Crystal; Case; Method; Remark; Result
amorphous InGaZnO4 quenched at 3 K/ps; O atom (bonded to 2 Ga and 1 Zn at 1.86 to 1.94 Å), defect-free, quenched sample 1; r2SCAN with semicore states; "such values missed their lab check; a learned potential made the glass"; quadrupole coupling C_Q of ¹⁷O 4.41 MHz
amorphous multicomponent oxide with In, Ga and Zn cations in a mole ratio of 4:2:3; "O atom (bonded to 4 In; 2.52 Å from the defect) at interstitial H (charge -1; as H on metal; nearest metals In at 1.9 Å, In at 1.9 Å, Ga at 2.8 Å, Ga at 2.9 Å and In at 3.2 Å)"; LAK on r2SCAN geometries; "such values missed their lab check; a learned potential made the glass; usually not the lowest form at this charge"; quadrupole coupling C_Q of ¹⁷O -1.76 MHz
amorphous multicomponent oxide with In, Ga and Zn cations in a mole ratio of 3:1:2; "O atom (bonded to 2 In, 1 Ga and 1 Zn; 3.14 Å from the defect) at an O vacancy holding one H (charge +1; as H on metal; the missing O was bonded to 2 In and 1 Ga; nearest metals In at 2.0 Å, In at 2.4 Å, Ga at 2.4 Å, Ga at 3.2 Å and Zn at 3.5 Å)"; r2SCAN; "such values missed their lab check; a learned potential made the glass; the sign means little, as η is near 1"; "quadrupole coupling C_Q of ¹⁷O -1.88 MHz; field-gradient asymmetry η 0.93"